First-principles data

Formula	Symmetry	Case	Functional	Theoretical electronic band gap [eV]
ordered GaP0.375As0.625	P2	uniaxially strained by -2.25% along [100]	HSE06@PBE	1.7
Hf2Zr2WC5	R-3m	+1% isotropic strain within the (0001) plane	DFT (PBE)	0.0
LiCuO	Cmme	-	HSE06 hybrid DFT	1.9
ordered AlP0.8As0.2	I-4	uniaxially strained by -2.4% along [001]	SCAN	1.6